SrIrZn2 in R3m was studied in SCAN (remark: doubtful: it includes the strain energy of another functional's geometry), where its E_form equals -0.35 eV per atom.

TlGaS2 in I4/mcm was studied in PET-OMAD-S (machine-learned potential), where its incompressibility equals 29 GPa.

Within r²SCAN, Ga2AlBP4 in Amm2 (-1.5% uniaxial strain parallel to [010]) (remark: doubtful) is found to have a one-third of the trace of the high-frequency dielectric tensor of 9.265 and an orientationally averaged refractive index in the long-wavelength limit of 3.044.

ordered MgSe0.5S0.5 in Pmc2_1 was studied in r²SCAN, where its V/N equals 24.3 Å^3/atom.